Calculated properties

At the HSE06 level, a neutral N interstitial in Au8CuGe2 [C2/m] (33-atom cell) shows an electronic DOS in a window of about ±0.4 eV centered on the Fermi energy of 0.248 states/eV per atom.
At the SOGGA level, a neutral B vacancy in CaVB4 [P6/mmm] (24-atom cell) shows an electronic DOS in a window of about ±0.4 eV centered on the Fermi energy of 0.366 states/eV per atom.
According to r²SCAN+SOC, a neutral Ar interstitial defect in Al3TiHf12 [P4/mmm, No. 123] (supercell of 32 atoms) has an electronic DOS in a window of about ±0.4 eV centered on the Fermi energy of 0.895 states/eV per atom.
According to LDA, neutral As on the N site (next to 3 Ga and 1 In) in ordered In0.5Ga1.5NAs [Pm, No. 6] (supercell of 32 atoms) has an electronic DOS in a window of about ±0.4 eV centered on the Fermi energy of 0.089 states/eV per atom.
According to vdW-DF-cx, a neutral Se vacancy (next to 1 Mo and 2 Re) in ReMo3S4Se4 [Pmm2, No. 25] (supercell of 24 atoms) has an electronic DOS in a window of about ±0.4 eV centered on the Fermi energy of 0.180 states/eV per atom.
According to LDA, VIr4Ga3 [C2/m] has an electronic DOS in a window of about ±0.4 eV centered on the Fermi energy of 0.507 states/eV per atom, a spin polarization near the Fermi level of 16.52 % and a highest spin moment of any atom of 0.247 Bohr magnetons.
At the LDA level, Ti5In3 [Cmmm] shows an electronic DOS in a window of about ±0.4 eV centered on the Fermi energy of 1.265 states/eV per atom.
According to LAK, a neutral Ti interstitial in Ti6FeIn2 [P-62m] (27-atom cell) has an electronic DOS in a window of about ±0.4 eV centered on the Fermi energy of 0.988 states/eV per atom.
At the r2SCAN level, a neutral Ga vacancy in GaNiV [P6_3/mmc, No. 194] (supercell of 36 atoms) shows an electronic DOS in a window of about ±0.4 eV centered on the Fermi energy of 0.887 states/eV per atom.
At the OFR2 level, MoTa3 [Fm-3m, No. 225] shows an electronic DOS in a window of about ±0.4 eV centered on the Fermi energy of 1.097 states/eV per atom.
According to r2SCAN, Sn incorporated on the Hf sublattice (site 2 of 3) in Nb2Zr2Hf3N7 [R3m, No. 160] (11.1% Sn doping) (remark: doubtful: the cells may differ in a second way, such as a distortion that only some of them made, so their differences needn't come from the stated change) has an electronic DOS in a window of about ±0.4 eV centered on the Fermi energy of 0.314 states/eV per atom.
According to SG4, B incorporated on the N sublattice (next to 3 Hf and 3 Zr) in NbZrHfN2 [R3m, No. 160] (7.14% B doping) has an electronic DOS in a window of about ±0.4 eV centered on the Fermi energy of 0.371 states/eV per atom.
At the r²SCAN+rVV10 level, neutral Si on the Ge site in Ni4Sc3Ge2Si2 [Immm, No. 71] (supercell of 33 atoms) shows an electronic DOS in a window of about ±0.4 eV centered on the Fermi energy of 0.476 states/eV per atom.
According to SOGGA, IrBa2O6 [P6_3mc, No. 186] has an electronic DOS in a window of about ±0.4 eV centered on the Fermi energy of 0.598 states/eV per atom.
At the LDA level, InAlPSb [P3m1] shows an electronic DOS in a window of about ±0.4 eV centered on the Fermi energy of 0.129 states/eV per atom.
According to rev-vdW-DF2, Au substituting for Ag (next to 9 Ag and 3 Cu) in Ag2Cu5Al5 [P3m1] (1 in 8) has an electronic DOS in a window of about ±0.4 eV centered on the Fermi energy of 0.317 states/eV per atom.